First-principles data

## adsorbate-free monoclinic HfO2(-111), reaction HfCl3* → HfCl2* + Cl* (further dissociation; following HfCl4 → HfCl3* + Cl*; the grafted Hf is bonded to two O of the surface), 1.31 nm² supercell
HSE06-D3(BJ)//r2SCAN+rVV10 results
remark: not checked against measurements
activation barrier (from the start of the path): 0.57 eV
reverse barrier: 0.12 eV
overall barrier (largest rise from any state to a later one): 0.57 eV

## β-Si3N4(0001) with 6.0 NH2 and 6.0 NH per nm², etch step (*N)2(*NH)SiH + HF(g) + H2O(g) → (*N)2SiHF···*NH2 + H2O(g) (HF adding across the Si-N back bond (to *NH), with H2O as the proton's relay), 1.50 nm² cell
HSE06-D3(BJ)//r2SCAN+rVV10 results
remark: r2SCAN+rVV10 missed its lab check on barriers
activation barrier (from the adsorbed state): 0.90 eV
transition-state energy (relative to the separated reactants): -0.18 eV
reverse barrier (from the adsorbed products): 0.40 eV
overall barrier (largest rise from any state to a later one, desorption included): 1.11 eV